Computed values

With r²SCAN, we obtain for the thallium bismuth indium selenide Tl2BiInSe4 (R-3m, no. 166) an electronic contribution to the dielectric constant of 13.31, a lowest optical phonon frequency of 31 cm⁻¹, a highest Γ-point phonon frequency including LO–TO splitting of 188 cm⁻¹, a maximum refractive index n over all polarization directions of 3.79 and a mean Born effective charge Z* of indium of 4.55 e.